Computed values

At the HSE06 hybrid DFT level, monoclinic Ge2SbTe2Se [Pm, #6] (remark: doubtful: it includes the strain energy of another functional's geometry) shows a formation energy of -0.03 eV per atom.
According to DFT (PBEsol), trigonal Ba3Sr2Nb4O15 [P3m1, #156] has a formation energy of -3.06 eV per atom.
At the MACE-MPA-0 (machine-learned potential) level, tetragonal Ti2TaZn [P4/mmm, #123] shows a formation energy of -0.10 eV per atom.
According to DFT (PBEsol), TaRhSi [Pnma] has a formation energy of -0.89 eV per atom.
According to PET-MAD-S 1.6 (machine-learned potential), orthorhombic Y3MoC3 [Cmcm, #63] has a formation energy of -0.50 eV per atom.
At the MACE-MPA-0 (machine-learned potential) level, CaSnS2 [P4/nmm] shows a formation energy of -1.27 eV per atom.
According to rev-vdW-DF2, orthorhombic MgY6Ru5 [Immm, #71] (remark: doubtful: it includes the strain energy of another functional's geometry) has a formation energy of -0.30 eV per atom.
According to DFT (PBEsol), tetragonal Mg4NbPd5 [P4/mmm, #123] has a formation energy of -0.61 eV per atom.
According to OFR2, tetragonal Cs2NbCl4I2 [I4/mmm, #139] (remark: doubtful: it includes the strain energy of another functional's geometry) has a formation energy of -1.62 eV per atom.
At the DFT (PBEsol) level, Cs2MgBr2Cl2 [I4/mmm] shows a formation energy of -1.95 eV per atom.
According to HSE06 hybrid DFT, Ca3Ni7SiGe [R3m] has a formation energy of -0.32 eV per atom.
According to SG4, Ba3Sr2Ca [Cmmm] (remark: doubtful: it includes the strain energy of another functional's geometry) has a formation energy of 0.02 eV per atom.
According to MS-PBEl, Sc3Ru2Ir [P-3m1] (remark: doubtful: it includes the strain energy of another functional's geometry) has a formation energy of -0.68 eV per atom.
According to DFT (PBEsol), monoclinic SnGe2SiTe4S4 [P2, #3] has a formation energy of -0.19 eV per atom.
At the HSE06 hybrid DFT level, orthorhombic K4Ag2SbBi [Amm2, #38] shows a formation energy of -0.43 eV per atom.
According to PET-OMat-S (machine-learned potential), TiRh2Au6 [Immm] has a formation energy of -0.14 eV per atom.
At the r2SCAN meta-GGA level, tetragonal Li2Cu2TiS4 [I-42m, #121] shows a formation energy of -1.18 eV per atom.
According to vdW-DF3-opt2, RhAuSn2 [P-3m1] (remark: doubtful: it includes the strain energy of another functional's geometry) has a formation energy of -0.32 eV per atom.
At the DFT (PBEsol) level, trigonal Zr5Te6 [P-3m1, #164] shows a formation energy of -0.96 eV per atom.
At the mBEEF level, cubic Li2O [Fm-3m, #225] (remark: doubtful: it includes the strain energy of another functional's geometry) shows a formation energy of -2.10 eV per atom. In experiments on it, the formation enthalpy is -599.1 kJ/mol, or -2.07 eV/atom (anti-CaF2 type).
According to DFT-LDA, Zn6Te5S [P31m] (remark: doubtful: it includes the strain energy of another functional's geometry) has a formation energy of -0.32 eV per atom.
According to rVV10, rhombohedral ScBiSe3 [R3m, #160] has a formation energy of -1.00 eV per atom.
At the r2SCAN meta-GGA level, rhombohedral ordered In3Se0.75S0.25 [R-3m, #166] shows a formation energy of -0.28 eV per atom.
According to TM, tetragonal Na4InBr5 [I4/m, #87] (remark: doubtful: it includes the strain energy of another functional's geometry) has a formation energy of -1.51 eV per atom.
According to PET-MAD-S 1.6 (machine-learned potential), tetragonal Ta4NbSe4 [I4/m, #87] has a formation energy of -0.61 eV per atom.
According to r2SCAN meta-GGA, orthorhombic MnFe3Co2 [Cmmm, #65] has a formation energy of -0.11 eV per atom.
According to PET-MAD-S 1.6 (machine-learned potential), monoclinic Nb2WMo8 [C2/m, #12] has a formation energy of -0.04 eV per atom.
At the HSE06 hybrid DFT level, Ti4Ni2O [Fd-3m] (remark: doubtful: it includes the strain energy of another functional's geometry) shows a formation energy of -1.13 eV per atom.
According to r²SCAN-L, tetragonal Ti3RuZn2 [P4/mmm, #123] (remark: doubtful: it includes the strain energy of another functional's geometry) has a formation energy of -0.38 eV per atom.
At the PET-OMAD-S (machine-learned potential) level, rhombohedral LiLuTe2 [R-3m, #166] shows a formation energy of -1.09 eV per atom.
According to rSCAN, Ta2Mo4BC3 [Amm2] (remark: doubtful: it includes the strain energy of another functional's geometry) has a formation energy of 0.02 eV per atom.
According to r2SCAN meta-GGA, Nb2Ru [P-3m1] has a formation energy of -0.28 eV per atom.